## La2Ni2GeSi in P4mm, neutral nickel-on-germanium antisite defect, 24-atom cell, from the pure elements
rev-vdW-DF2 results
remark: doubtful: it includes the strain energy of another functional's geometry
defect formation enthalpy ΔH_f: 1.6 eV

## CsCr5S8 in C2/m, neutral missing chromium atom (site 3 of 3), 28-atom cell, from the pure elements
DFT (PBEsol) results
remark: not the ground state
defect formation enthalpy ΔH_f: 2.4 eV

## pyrochlore mercury pyroantimonate, neutral missing oxygen atom (4-fold site), 44-atom cell, from the pure elements
DFT (r2SCAN) results
defect formation enthalpy ΔH_f: 2.0 eV

## B-Ta2O5 in C2/c, neutral O vacancy (site 3 of 3), 28-atom cell, Ta-rich
DFT (PBEsol) results
defect formation enthalpy ΔH_f: 2.4 eV

## HfAuZn4 in P6/mmm, neutral zinc-on-hafnium antisite defect, 36-atom cell, from the pure elements
DFT (r2SCAN) results
defect formation enthalpy ΔH_f: 1.6 eV

## Mo2CoNi in P4/mmm, neutral missing cobalt atom, 32-atom cell, from the pure elements
GAM results
remark: doubtful: it includes the strain energy of another functional's geometry
defect formation enthalpy ΔH_f: 3.0 eV

## InAlAsSb in P3m1, neutral In-on-As antisite, 36-atom cell, from the pure elements
DFT (r2SCAN) results
remark: doubtful
defect formation enthalpy ΔH_f: 2.5 eV

## ScPdSi in P31m, neutral Pd vacancy, 27-atom cell, from the pure elements
PET-OMat-S (machine-learned potential) results
defect formation enthalpy ΔH_f: 2.4 eV

## SnGe10Si in Cm, neutral Ge vacancy (site 5 of 10), 36-atom cell, from the pure elements
DFT (PBEsol) results
remark: doubtful: a label or description may not fit the structure that was computed
defect formation enthalpy ΔH_f: 1.1 eV

## Cd7S3SeTe3 in R3m, neutral missing cadmium atom (site 7 of 7), 42-atom cell, from the pure elements
DFT (PBEsol) results
defect formation enthalpy ΔH_f: 3.3 eV

## Pb6S2SeTe3 in C2/m, neutral missing sulfur atom, 36-atom cell, from the pure elements
hybrid DFT (HSE06) results
remark: doubtful: it includes the strain energy of another functional's geometry
defect formation enthalpy ΔH_f: 2.3 eV

## Sc2Ir5B2Si in P4/mbm, neutral scandium-on-iridium antisite defect (4-fold site), 40-atom cell, from the pure elements
SevenNet-l3i5 (machine-learned potential) results
defect formation enthalpy ΔH_f: 0.9 eV

## Y2Sc2GaN5 in R3m, neutral missing scandium atom (site 2 of 2), 30-atom cell, from the pure elements
r²SCAN+D3(BJ) results
defect formation enthalpy ΔH_f: 10.6 eV

## CsKPdH4 in I-4m2, neutral missing hydrogen atom, 56-atom cell, from the pure elements
DFT (PBEsol) results
defect formation enthalpy ΔH_f: 1.3 eV

## RuRh2Pt in I-4m2, neutral platinum-on-rhodium antisite defect (site 1 of 2), 32-atom cell, from the pure elements
PET-MAD-S 1.6 (machine-learned potential) results
defect formation enthalpy ΔH_f: -0.1 eV

## YCo3Cu2 in P6/mmm, neutral missing copper atom, 36-atom cell, from the pure elements
SevenNet-l3i5 (machine-learned potential) results
defect formation enthalpy ΔH_f: 1.0 eV

## BaMgIn3 in I4mm, neutral missing indium atom (5-fold site), 25-atom cell, from the pure elements
DFT (PBEsol) results
defect formation enthalpy ΔH_f: 1.3 eV

## Cu2AsO4 in I4_1/amd, neutral copper-on-arsenic antisite defect, 28-atom cell, from the pure elements
hybrid DFT (HSE06) results
remark: doubtful: it includes the strain energy of another functional's geometry
defect formation enthalpy ΔH_f: 0.8 eV

## MnPd5Bi in P4/mmm, neutral missing palladium atom (10-fold site), 28-atom cell, from the pure elements
PET-OMat-S (machine-learned potential) results
defect formation enthalpy ΔH_f: 1.1 eV

## LaRuCoB2 in I-4m2, neutral lanthanum interstitial, 25-atom cell, from the pure elements
PET-OMat-S (machine-learned potential) results
defect formation enthalpy ΔH_f: 4.1 eV

## Y8As4P3S in R-3m, neutral arsenic-on-phosphorus antisite defect, 32-atom cell, from the pure elements
PET-OMAD-S (machine-learned potential) results
defect formation enthalpy ΔH_f: 0.2 eV

## SrCu in Pnma, neutral strontium interstitial, 32-atom cell, Sr-rich
OFR2 results
remark: doubtful: it includes the strain energy of another functional's geometry
defect formation enthalpy ΔH_f: 1.9 eV

## ScPbIO6 in P312, neutral hydrogen in an interstitial position, 27-atom cell, from the pure elements
hybrid DFT (HSE06) results
remark: doubtful: it includes the strain energy of another functional's geometry
defect formation enthalpy ΔH_f: -0.1 eV

## Sr3TaTi2O9 in P-3m1, neutral strontium-on-titanium antisite defect, 45-atom cell, from the pure elements
N12 results
remark: doubtful: it includes the strain energy of another functional's geometry
defect formation enthalpy ΔH_f: 3.3 eV